Simulation summary

| Compound | Space group | System | Theory | Remark | Result |
|---|---|---|---|---|---|
| Mo₃OS₃ | R-3, no. 148 | (10-11) slab | r²SCAN | - | r2SCAN E_ads(H₂O, molecular) -1.01 eV |
| NaSr4CuNi4Ga2Te4O24 | P-1 | - | r2SCAN+U | the magnetic order is undecided | largest local moment 1.69 Bohr magnetons; magnetic polarization J 0.00 T; magnitude of the spin polarization at the Fermi level 0.00 %; E(lowest non-FM order) − E(FM) -4 meV per magnetic atom |